At the PBE0@PBE level, monoclinic gold(III) chloride in P2$_{1}$/c, No. 14 (at 2 GPa) shows a calculated lowest direct bandgap of 3.205 eV.
According to DFT-HSE06, Al5Ga3N8 in C222 (-0.75% uniaxial strain along [100]) has a distance from Ga to its farthest first-shell neighbor of 2.113 Å and an average strain perpendicular to the loading direction of 0.159 %.
At the DFT-PBEsol level, tetragonal Co$_{4}$Ni$_{3}$ in I4/mmm, No. 139 shows a bulk modulus B$_{0}$ of 239 GPa.
At the DFT-r2SCAN level, CuHg2AlSe4 in Cm (+1% uniaxial strain along [001]) shows a distance from Cu to its farthest first-shell neighbor of 2.673 Å and an average strain perpendicular to the loading direction of -0.256 %.